Within HSE06 ΔSCF on r²SCAN+rVV10 geometries, a surface Al atom (bonded to 5 O, and to F of the adsorbate; 0.9 Å below the adsorbate-free surface's top heavy atom) beside reacted PF5 (split into F4HOP (with OH from the slab, with no bond to the surface) and F (on Al)) on α-Al₂O₃ (0001) (hydroxylated, bridging OH: 15.3 nm⁻²) (coverage 0.73 per nm²) (remark: its lab check passed, but had no case like this; other products may be lower) is found to have a core-level Al 2p3/2 binding-energy shift (relative to the substrate's own line) of 0.15 eV.